DFT results

| crystal | space group | system | method | density of states within about 0.4 eV of the Fermi energy [states/eV per atom] |
|---|---|---|---|---|
| phi-AgIn2 | I4/mcm, tetragonal | Ru_In, doped with 25% ruthenium | HISS | 0.371 |
| Zr3Pt2AuAl3 | P31m, trigonal | Ni_Pt, substitution level 1/6 | HSE | 0.399 |